DFT results

* interstitial C near the interface of Al2O3 on 4H-SiC(0001), 4.0 Å into the amorphous Al2O3 from interface 2, the C face, (000-1), of 4H-SiC against Al2O3, bonded to 1 Al + 2 O at charge +2, bonded to 5 Al at charge -4: HISS (remark: one site in one model; a metastable level in HSE06; includes a wider rearrangement of the stack; not converged with the cell's size; its depth differs with its charge; the same calculation in HSE06 missed its lab check) transition level above valence band of 4H-SiC (-1/-2) 2.53 eV, transition level above valence band of 4H-SiC (-2/-3) 2.53 eV
* Si on C's site near the interface of nitrided SiO2 on 4H-SiC(11-20), 6.8 Å into the 4H-SiC from interface 2, at a site bonded to 4 Si: HISS (remark: one site in one model; one charge is only metastable; the same calculation in HSE06 missed its lab check) transition level above valence band of 4H-SiC (+2/+1) -0.01 eV